Simulation summary

Experiment gives undoped GaZnInO4 (R-3m) a band gap of 3.5 eV (single crystal). r2SCAN+D3(BJ) predicts that a N-for-O substitution (N_O) (next to 1 Ga and 3 In) in GaZnInO4 in #160 (1-in-16 replacement) has a theoretical widest DOS gap near the Fermi level EF of 1.443 eV and a theoretical highest occupied to lowest unoccupied eigenvalue gap of 0.000 eV. HSE06@PBE gives a F-for-O substitution (F_O) in a sheet of CaH2O2 (12.5% F doping) a theoretical widest DOS gap near the Fermi level EF of 5.543 eV, a theoretical highest occupied to lowest unoccupied eigenvalue gap of 5.543 eV, a total magnetic moment per cell of 1 Bohr magnetons and a largest local magnetic moment (spin contribution) of 0.262 Bohr magnetons.